First-principles data

Calculations on conversion of one MoCl4(g) with 2 SiH4(g) to Mo(s), releasing 2 SiCl2(g) and 4 H2(g) with optB88-vdW//rev-vdW-DF2 (remark: this method missed its lab check, putting depositions too far uphill) yield an electronic energy change of the reaction, ΔE of 0.30 eV, a ΔG_rxn (200 °C, each gas at 1 bar) of -1.63 eV, a ΔG_rxn (300 °C, each gas at 1 bar) of -1.99 eV and a ΔG_rxn (400 °C, each gas at 1 bar) of -2.36 eV.
Calculations on the reaction Ru(tmm)(CO)3(g) + 2 O3(g) → Ru(s) + 2 CO2(g) + 5 CO(g) + 3 H2(g) (tmm: trimethylenemethane) with rev-vdW-DF2 (remark: this method missed its lab check, putting depositions too far uphill) yield an electronic energy change of the reaction, ΔE of -9.72 eV, a ΔG_rxn (200 °C, each gas at 1 bar) of -15.05 eV, a ΔG_rxn (300 °C, each gas at 1 bar) of -16.02 eV and a ΔG_rxn (400 °C, each gas at 1 bar) of -16.97 eV.